DFT results

Calculations on Li$_{3}$Zr$_{2}$Ir$_{3}$B (R3m) with DFT (PBEsol) yield an E$_{f}$ of -0.38 eV/atom.
Calculations on copper(II) sulfate (Pmn2$_{1}$) with DFT (PBE) yield an E$_{f}$ of -1.01 eV/atom. Experimentally, CuSO4 (Pnma) has a formation enthalpy of -771.4 kJ/mol (298 K).
Calculations on VNbCN (P-6m2) with DFT (PBEsol) yield an E$_{f}$ of -0.77 eV/atom.
With MACE-MPA-0 (machine-learned potential), we obtain for IrNi$_{7}$Ge$_{2}$Si$_{6}$ (Pm) an E$_{f}$ of -0.47 eV/atom.
With PBE+U, we obtain for Ni$_{2}$Tc$_{2}$O$_{7}$ (I4$_{1}$/amd) an E$_{f}$ of -1.48 eV/atom.
Calculations on Sn$_{2}$Mo$_{2}$S$_{3}$Te$_{5}$ (Pm) with r²SCAN+D3(BJ) yield an E$_{f}$ of -0.29 eV/atom.
Calculations on Nb$_{4}$C$_{3}$ (R$\bar{3}$m) with MACE-MPA-0 (machine-learned potential) yield an E$_{f}$ of -0.53 eV/atom.
Calculations on tungsten mononitride (P6$_{3}$mc) with PW91 yield an E$_{f}$ of -0.14 eV/atom. As measured, WN (δ, WC-type, P-6m2) has a formation enthalpy of -24.5 kJ/mol, or -0.127 eV/atom (298 K).
With DFT (PBE), we obtain for Sn$_{2}$Ge$_{5}$C (P3m1) (remark: doubtful: it includes the strain energy of another functional's geometry) an E$_{f}$ of 0.48 eV/atom.
With SCAN, we obtain for Pb$_{4}$SnS$_{3}$Te$_{2}$ (I4mm) (remark: doubtful: it includes the strain energy of another functional's geometry) an E$_{f}$ of -0.42 eV/atom.
With MACE-MPA-0 (machine-learned potential), we obtain for BaZnC$_{2}$O$_{6}$ (R$\bar{3}$m) an E$_{f}$ of -1.98 eV/atom.
With r²SCAN+rVV10, we obtain for hafnia (P$\bar{3}$m1) an E$_{f}$ of -3.67 eV/atom. Experiment gives HfO2 (phase not stated) a formation enthalpy of -1094 kJ/mol.
With SevenNet-0 (machine-learned potential), we obtain for KSbO$_{2}$ (C2/c) (remark: doubtful: it relaxed to a cell whose proportions differ from the given one's by over 8%) an E$_{f}$ of -1.58 eV/atom.
Calculations on Cr$_{3}$Pt (P6$_{3}$/mmc) with r2SCAN meta-GGA (remark: doubtful: a missing or small moment may come from starting with too little spin, or none) yield an E$_{f}$ of 0.23 eV/atom.
With DFT (PBEsol), we obtain for cubic barium tin oxide an E$_{f}$ of -2.16 eV/atom.
With TPSS, we obtain for Pt$_{4}$SiPb$_{3}$ (Pm) (remark: doubtful: it includes the strain energy of another functional's geometry) an E$_{f}$ of -0.21 eV/atom.